- amorphous Ti90Ge10 oxide: r2SCAN with HSE06's shift (remark: a learned potential made the glass) computed E$_g$ (Tauc) 3.969 eV, index of refraction at 633 nm 2.382
- a-Sn$_{0.62}$Ga$_{0.2}$Hf$_{0.1}$Si$_{0.08}$O$_{1.9}$: r2SCAN with HSE06's shift (remark: a learned potential made the glass) computed E$_g$ (Tauc) 2.814 eV, index of refraction at 633 nm 1.993
- a-Hf$_{0.52}$Nb$_{0.2}$La$_{0.14}$Ti$_{0.14}$O$_{2.03}$: r2SCAN with HSE06's shift (remark: a learned potential made the glass) computed E$_g$ (Tauc) 4.367 eV, index of refraction at 633 nm 2.156
- amorphous Bi39Zr24Ba10Te27 oxide: r2SCAN with HSE06's shift (remark: a learned potential made the glass) computed E$_g$ (Tauc) 3.625 eV, index of refraction at 633 nm 2.121